DFT results

Calculations on Ti₄IrRh (No. 123) with r2SCAN yield a cell parameter a of 3.055 Å, a c of 9.789 Å, a mass density of 8.846 g cm⁻³, a mean nearest-neighbor separation of 2.679 Å and a shortest interatomic distance of 2.677 Å.
Calculations on Ga substituting for Zn in Mg3Cd2ZnS6 (P3m1) (1 in 4) with DD-RSH-CAM (remark: doubtful: the run may have ended in a false, metastable or unconverged electronic or spin state) yield a calculated maximum bandgap in the neighbourhood of the Fermi energy of 1.969 eV, a net μ_spin per cell of 0.000 Bohr magnetons and a largest atomic spin magnetic moment of 0.000 Bohr magnetons.
With PBEsol, we obtain for a Rh₃CoGa₄(110) slab (No. 123) (d_slab = 10.5 Å) a γ_surf of 1.49 J/m2.
Calculations on the point defect V_{Se}⁰ in PdTeSe (No. 11) (vs. pure elements, 48 atoms/cell) with MS1 (remark: doubtful: it includes the strain energy of another functional's geometry) yield an E_form of 0.79 eV.
With HSE06, we obtain for an IrRhCo₂(100) slab (No. 119) (d_slab = 7.2 Å) a net magnetization of 1.56 μB per atom.
With r2SCAN, we obtain for V substituting for Ti in TiNi7 (Fm-3m) (1 in 4) a cell parameter a of 7.042 Å, a mean distance between the dopant and its 12 nearest neighbours of 2.462 Å and a relative change in volume per atom of -0.597 %.
Calculations on a two-dimensional crystal of VSn₃S₃Se₅ (No. 6) (layer count 1) with rVV10 yield a cleavage energy of 0.36 J/m2.
Calculations on HPb₂PF₁₀ (No. 2) with r2SCAN yield a calculated maximum bandgap in the neighbourhood of the Fermi energy of 6.109 eV and a calculated HOMO-LUMO gap of 6.109 eV.
With MS-PBEl, we obtain for Ca₄IrPt (No. 15) (remark: doubtful: it includes the strain energy of another functional's geometry) a formation enthalpy of -0.40 eV per atom.
With AM05, we obtain for Pb4SeS3 (Cmmm) a calculated energy gap of 0.22 eV.
With vdW-DF3-opt2, we obtain for Pb substituting for Bi (9-fold site) in Ba10Bi4O3 (I4/mmm) (1 in 8) a density of states N(E) averaged over approximately E_F ± 0.4 eV of 0.468 states/eV per atom.
Calculations on a neutral Ge vacancy (9-fold site) in ZrRh6Ge4 (P-6m2) (33-atom cell, from the pure elements) with r2SCAN (remark: doubtful) yield an E_form of 3.29 eV.
With HSE12s, we obtain for a neutral As-on-S antisite in a sheet of SiAsS (36-atom cell) (remark: doubtful) an IP of 6.10 eV.
Calculations on the point defect V_{Pd}⁰ in Sc₄Pd₂NiZn (No. 166) (supercell of 32 atoms) with r2SCAN yield an average nearest-neighbor outward relaxation at the defect site of -0.016 Å and a largest displacement of a host atom of 0.101 Å.
Calculations on the point defect Sb_{Se} (site 2 of 4) in In₅Ga₃Se₄S₄ (No. 1) (1 of 8 replaced) with r2SCAN+D3(BJ) (remark: doubtful: the moment doesn't fit the electron count, so bands are partly filled on this k-mesh) yield a calculated maximum bandgap in the neighbourhood of the Fermi energy of 0.268 eV and a calculated HOMO-LUMO gap of 0.000 eV.
Calculations on BeO₂ (No. 205) with LDA (remark: doubtful: it includes the strain energy of another functional's geometry) yield a formation enthalpy of -1.80 eV per atom.
With HSE06, we obtain for Li₃PdGa₂Al₃ (No. 189) a density of states N(E) averaged over approximately E_F ± 0.4 eV of 0.252 states/eV per atom.
With r2SCAN, we obtain for the point defect Ag_{Cu}⁰ (site 3 of 3) in Ag₂Cu₃NiSn₂ (No. 6) (vs. pure elements, 32 atoms/cell) an E_form of 0.06 eV.
With r2SCAN, we obtain for Zr₂Ta₃Ge₄ (No. 14) a shortest interatomic distance of 2.570 Å.
Calculations on the point defect Asᵢ⁰ in Y₂ScAs₂ (No. 127) (vs. pure elements, 30 atoms/cell) with HSE06 (remark: doubtful: it includes the strain energy of another functional's geometry) yield an E_form of -1.56 eV.
With r2SCAN+rVV10, we obtain for the point defect Au_{In} in zinc-blende InN (1 of 27 replaced) (remark: doubtful) a substitution energy E_sub of 4.67 eV.
With PBEsol, we obtain for the point defect Oᵢ⁰ in Ca₃SnSe₄ (No. 65) (vs. pure elements, 32 atoms/cell) an E_form of -0.98 eV.
Calculations on the point defect V_{Sb}⁰ (next to 6 In and 2 Sb) in In₆AsSb₅ (No. 38) (supercell of 24 atoms) with r2SCAN (remark: doubtful: it relaxed to a cell whose proportions differ from the given one's by over 8%) yield a density of states N(E) averaged over approximately E_F ± 0.4 eV of 0.384 states/eV per atom.
With HSE06, we obtain for a La₆AgGa(100) slab (No. 139) (d_slab = 10.6 Å) (remark: doubtful: it includes the strain energy of another functional's geometry) a γ_surf of 0.69 J/m2.